Calculated properties

r2SCAN meta-GGA predicts that Cd2Zr3O8 (C2/m) has an average electron effective mass of 0.49 m0.
DFT-LDA gives AlIn2O6Ti (R3, No. 146) (+2% biaxial strain parallel to (0001)) an average DOS within approximately ±0.2 eV of the Fermi level of 0.447 states/eV per atom, a DOS spin polarization near EF of 78.88 % and a maximum local spin moment of 0.492 Bohr magnetons.
DFT-LDA predicts that F6Re (R-3, No. 148) has an average DOS within approximately ±0.2 eV of the Fermi level of 1.044 states/eV per atom, a DOS spin polarization near EF of 96.75 % and a maximum local spin moment of 0.744 Bohr magnetons.
r2SCAN meta-GGA predicts that ordered Rb0.5K0.5CO (Cmcm, No. 63) has an atomic volume of 17.4 Å3/atom.
r2SCAN meta-GGA predicts that Cu2LuO4 (I41/a, No. 88) (under uniaxial strain of +1% in the [001] direction) has a magnetic moment of 0.14 μB/atom.
SCAN gives C3N6Y2 (C2/m, No. 12) (+1.2% biaxial strain parallel to (001)) an average electron effective mass of 0.80 m0.
r2SCAN+SOC predicts that MoN2Ta3 (P3m1, No. 156) (-3% biaxial strain parallel to (0001)) has an average DOS within approximately ±0.2 eV of the Fermi level of 0.500 states/eV per atom, a strain energy of 21.07 meV per atom and a mean in-plane stress (negative in compression) of -9.356 GPa.
AM05 predicts that CsHgN3O6 (R3, No. 146) has an average electron effective mass of 0.35 m0.